The Zr_Hf defect in HfTi3CN3 in Pm-3m (sublattice concentration 1/4) was studied in HSE, where its substitution energy equals 0.07 eV.
The I_Se defect in Ga2Y2Se in R-3m (sublattice concentration 1/7) was studied in r²SCAN, where its density of states within about 0.4 eV of the Fermi level equals 0.209 states/eV per atom.
Within HSE, the Ge_Sn defect (site 1 of 2) in Sn3Cu4AgNi8 in Pmmm (sublattice concentration 1/6) (remark: doubtful: it includes the strain energy of another functional's geometry) is found to have a substitution energy of -0.20 eV.
MoSi2 in Pnma was studied in r²SCAN, where its lattice constant a equals 6.050 Å, its lattice constant b equals 3.333 Å and its lattice constant c equals 8.376 Å.
Hf3WSc2YN8 in C2/m was studied in vdW-DF-C09, where its density of states within about 0.4 eV of the Fermi level equals 0.295 states/eV per atom.
The (0001) surface of Pt2AgTe3 in P-3m1 (5.2 Å film) was studied in r²SCAN+SOC, where its ionization potential equals 4.68 eV.
A neutral Ag vacancy (5-fold site) in La2Ag3InAl4 in P-4m2 (30-atom cell) was studied in HSE, where its density of states within about 0.4 eV of the Fermi level equals 0.400 states/eV per atom.
The neutral Va_Si defect (site 3 of 3) in NbSi7C8 in P-4m2 (64-site supercell) was studied in HSE, where its density of states within about 0.4 eV of the Fermi level equals 0.022 states/eV per atom.
A (001) slab of Al2CuAu6 in Fmmm (6.2 Å thick film) was studied in GGA-PBEsol, where its surface energy equals 1.18 J/m².
An isolated sheet of MnPbBr4 in P2/m (3-layer stack) was studied in HISS, where its ionization potential equals 7.56 eV.
Within HSE, the (010) surface of SrCa5S6 in C2/m (6.0 Å film) is found to have a surface energy of 1.07 J/m².
Within r²SCAN, the H_O defect in Al2MgO4 in I41/amd (sublattice concentration 1/16) is found to have a lattice constant a of 5.718 Å, a lattice constant c of 8.127 Å and a change in volume per atom of 0.759 %.
K5RbBr6 in Cm was studied in DFT-LDA, where its mean electron effective mass equals 0.35 electron masses.
Within r²SCAN, the neutral Va_As defect in SnCu5As in P4/mmm (28-atom host supercell, chemical potentials taken from the elemental phases) is found to have a formation energy of 1.56 eV.
Within GGA-PBEsol, Ta2MoO6 in P42/mnm is found to have an elastic constant C44 of 108.6 GPa and a Poisson's ratio (Hill average) of 0.309.
Within r²SCAN, the neutral Va_Ga defect in ordered In0.25Ga0.25Al0.5N in P-42c (32-site supercell) is found to have a mean outward shift of the defect site's first shell of neighbours of 0.351 Å and a largest shift of a host atom of 0.354 Å.